{"formula": "Sc8RhSn2", "sg": "Immm", "xc": "r²SCAN", "Sn 5p orbital occupancy per atom": 3.5, "barycentre of the filled part of the Sn 5p band referenced to the Fermi energy [eV]": -2.85}
{"formula": "La3Ga4Ge4", "sg": "P2/m", "xc": "r²SCAN", "stiffness coefficient c11 [GPa]": 110, "stiffness coefficient c12 [GPa]": 41.2, "stiffness coefficient c13 [GPa]": 33.1, "stiffness coefficient c22 [GPa]": 151, "stiffness coefficient c23 [GPa]": 38.5, "stiffness coefficient c33 [GPa]": 134}
{"formula": "K₂Pb(OH)₆ (potassium hexahydroxyplumbate)", "sg": "R3̄, rhombohedral", "xc": "r²SCAN", "shear modulus [GPa]": 15.6, "E [GPa]": 41.0, "transverse contraction ratio": 0.32, "calculated density [g/cm^3]": 3.94, "incompressibility K [GPa]": 37.2, "elastic anisotropy index Aᵁ": 1.4}
{"formula": "Sr₂Pt₃AgSb₄", "sg": "P4̄m2, tetragonal", "xc": "r²SCAN", "V/N [Å³ per atom]": 23.9}
{"formula": "CaLa2In3", "sg": "P-3m1", "xc": "r²SCAN", "ΔH_f [eV atom⁻¹]": -0.62}
{"formula": "C₂H₈N₄O₄Se", "sg": "P1̄, triclinic", "xc": "r2SCAN + spin-orbit coupling", "spin splitting of the valence band [meV]": 0.00, "VB spin-splitting coefficient α [eV Å]": 0.00, "conduction-band spin splitting [meV]": 0.00, "conduction band spin splitting parameter α_c [eV Å]": 0.00}
{"formula": "Ti2RhSi2", "sg": "P4/mbm", "xc": "r²SCAN", "EFG V_zz (Si) [×10²¹ V/m²]": 2.23, "EFG asymmetry parameter η at the Si site": 0.09}
{"formula": "Rb₂Y₂BiO₆", "sg": "C2/m, monoclinic", "xc": "r²SCAN", "conduction-band effective mass along b [m0]": 1.3, "m_e* (6° from [100]) [m0]": 1.4, "effective mass of electrons at an angle of 6° to the normal of the ab plane [m0]": 5.7}